Simulation summary

1. CuF (I4/mmm, #139): r²SCAN mean density of states in a window of roughly ±0.2 eV centred on EF 0.464 states/eV per atom, ⟨vF⟩ 1.947 10⁵ m/s, degree of spin polarisation around EF -55.74 %, maximum site-projected spin moment 0.068 μ_B
2. ZnNa2SiS2Se2 (Fmm2, #42): r²SCAN-L me* 0.25 mₑ
3. AgBO2 (C2/c, #15): HSE06 (remark: doubtful: it includes the strain energy of another functional's geometry) ΔE (vs. C2/m phase) -2.92 meV/atom
4. ordered MgSe0.5Te0.5 (P3m1, #156): RPA@r²SCAN heat of formation -1.28 eV atom⁻¹
5. Sc3Mg5 (I4/mmm, #139): HISS computed Eg 0.00 eV
6. TiZn2Si (P4/mmm), -2% biaxial strain in the (001) plane: SOGGA mean density of states in a window of roughly ±0.2 eV centred on EF 0.323 states/eV per atom, ⟨vF⟩ 5.996 10⁵ m/s, energy relative to the unstrained structure 10.79 meV/atom, mean in-plane stress σ∥ (positive = tensile) -6.297 GPa
7. ordered Mg0.75Cd0.25B2 (P6/mmm, #191): LDA mean density of states in a window of roughly ±0.4 eV centred on EF 0.216 states/eV per atom
8. Zn3BeTe4 (P-43m, #215): r²SCAN (remark: without LO-TO splitting) top zone-centre optical mode 410 cm-1
9. NiTiSi4 (P4/mmm, #123), ε_biax = +1.6% in the (100) plane, all other strains zero: PBEsol resistivity ρ at 300 K 16.6 μΩ-cm
10. Mo2Rh (Fd-3m): HSE06 cell volume per atom 15.3 Å^3/atom
11. PdAuTiMg (F-43m, #216): PBEsol computed Eg 0.00 eV
12. SnPtCd (F-43m, #216): LDA cell volume per atom 20.9 Å^3/atom
13. Cd2Hg2Ba3As4 (P-3m1, #164): HSE06 lowest q = 0 optical phonon frequency ν_opt (minus sign if imaginary) -31.50 cm-1
14. cubic perovskite HfSnO3: rSCAN ΔE (vs. R3m phase) 167.8 meV/atom
15. Ca2Au2AsSb (P3m1): optB88-vdW cell volume per atom 24.1 Å^3/atom
16. SrIrZn (P-6m2): AM05 cell volume per atom 22.4 Å^3/atom